DFT results

[PBEsol on HSE06 geometries] GeO₂ film on the Ge(001) substrate, interstitial H (charge +1; 7.3 Å into the Ge from the interface; nearest its centre are H at 0.0 Å, Ge at 1.7 Å and Ge at 1.7 Å) in a stack (remark: atoms' shifts narrowly missed their lab check; one small model of the interface): defect-induced Ge 2p core-level binding energy shift (initial-state approximation, mean of 2 atoms at 4.2 Å from the defect centre) = 0.22 eV, Ge 2p ΔBE due to the defect (initial state, single atom, r = 4.3 Å from the defect centre) = 0.22 eV